Simulation summary

formula & space group & case & functional & median velocity of phonons carrying heat along the best-conducting direction [km/s] & κ-weighted median phonon lifetime for transport along the most conductive direction [ps] \\
\hline
Rb2S2 (rubidium disulfide) & #71 & temperature: 300 K & r²SCAN+rVV10 & 1.6 & 15 \\